| crystal | space group | system | method | result |
|---|---|---|---|---|
| hexagonal Co3Si2SnTi3 | P-62m | - | r²SCAN | density of states within about 0.2 eV of the Fermi energy 0.725 states/eV per atom |
| orthorhombic Nb3O8W | Cmmm | +1.5% (100) biaxial strain | GGA-PBEsol | density of states within about 0.4 eV of the Fermi energy 0.482 states/eV per atom; E(ε) − E(0) 8.982 meV per atom; mean biaxial stress (tension positive) 8.519 GPa |
| Co3Si2 | P-6m2 | - | GGA-PBEsol | magnetic moment per atom 0.3 μB per atom |
| OPb | - | 2D slab, in-plane strain: +0.5%, biaxial | GLLB-SC | calculated direct gap E_g,dir 5.096 eV |